Simulation summary

At the DFT (LDA) level, Ruddlesden-Popper Ca5Ti4O13 (stress-free, space group Cmc21, the ideal Ruddlesden-Popper cell's axes a ≤ b, single domain at 0 K and fixed strain) (remark: the same calculation in r2SCAN+rVV10 missed its lab check; functionals disagree over twofold along one direction; the cell is polar, so this may be a frozen ferroelectric's response) shows an a-axis static dielectric constant of 130, a b-axis static dielectric constant of 130 and a zero-frequency relative permittivity for E ∥ c of 38.1.